Computed values

[r2SCAN+rVV10] KCuMnTe3 (P21/m): electron occupation of the 5s subshell per tellurium atom = 1.9, barycentre of the filled part of the Te 5s band referenced to the Fermi energy = -11.28 eV, electron occupation of the 5p subshell per tellurium atom = 4.7, barycentre of the filled part of the Te 5p band referenced to the Fermi energy = -2.80 eV
[DFT (r2SCAN)] orthorhombic LaRu₂RhB₂ (Cmmm): electron occupation of the 5d subshell per lanthanum atom = 2.1, barycentre of the filled part of the La 5d band referenced to the Fermi energy = -2.75 eV, electron occupation of the 4f subshell per lanthanum atom = 0.3, barycentre of the filled part of the La 4f band referenced to the Fermi energy = -1.61 eV, electron occupation of the 4d subshell per ruthenium atom = 7.2, barycentre of the filled part of the Ru 4d band referenced to the Fermi energy = -2.43 eV
[DFT (r2SCAN)] Ba4SnP (C2/c): average volume per atom = 47 Å3/atom
[DFT (r2SCAN)] CuPt-ordered GaAlAs₂: Al NQCC (absolute value) = 0.107 MHz, highest nuclear quadrupole resonance frequency of aluminum = 0.032 MHz